DFT results

At the DFT-r2SCAN level, trigonal Ni6Zn2B [P-3m1] shows a G of 65 GPa and a modulus of elasticity in tension of 174 GPa. At the DFT-r2SCAN level, CsCeS2 [R-3m] shows a G of 22 GPa and a modulus of elasticity in tension of 56 GPa. According to DFT-r2SCAN, orthorhombic LaAuZnGe [Cmcm] has a G of 19 GPa and a modulus of elasticity in tension of 52 GPa. At the DFT-r2SCAN level, HfTiIr6B [P4/nmm] shows a G of 163 GPa and a modulus of elasticity in tension of 415 GPa. At the DFT-r2SCAN level, tetragonal MnGa2 [P4/mmm] shows a G of 45 GPa and a modulus of elasticity in tension of 114 GPa. According to DFT-r2SCAN, rhombohedral ScCu4B [R3m] has a G of 70 GPa and a modulus of elasticity in tension of 182 GPa. According to r2SCAN+rVV10, orthorhombic CaLaCuSe2S [Cmcm] has a G of 35 GPa and a modulus of elasticity in tension of 90 GPa. According to r2SCAN+rVV10, tetragonal Ca2Y2Sn2O [I4/mmm] has a G of 47 GPa and a modulus of elasticity in tension of 116 GPa.